Calculated properties

Crystal, Symmetry, System, Functional, Remark, Enthalpy of formation [eV atom⁻¹]
Ba2In6Sn, P-3m1, -, SG4, doubtful: it includes the strain energy of another functional's geometry, -0.39
TiSi2-type titanium digermanide, -, -, PBEsol, -, -0.52
tetragonal TiRu2Ni3Al4, P4mm, -, BLYP, doubtful: it includes the strain energy of another functional's geometry, -0.64
tetragonal GeSc2Te4, I-4m2, -, vdW-DF3-opt1, -, -0.83
Hf2SnS4Se2, Cm, "sheet, 1 layer", LDA, doubtful: it includes the strain energy of another functional's geometry, -1.17
orthorhombic ordered Sr0.5Ca1.5ScAg4Ge3, Fmm2, -, PET-MAD-S 1.6 (machine-learned potential), -, -0.35
Sr2AgZn, P4/mmm, -, SevenNet-l3i5 (machine-learned potential), -, -0.24
rhombohedral Ca2NiCu, R3m, -, MACE-MPA-0 (machine-learned potential), -, -0.13